Ca2CoNi3P4 (space group P-4m2) was studied in DFT-PBEsol, where its calculated energy band gap equals 0.00 eV.